Calculated properties

## Ba2O12Ti3Zr2 in R-3, no. 148
rigid-ion Morse (force field) results
remark: without LO-TO splitting
top zone-centre optical mode: 813 cm-1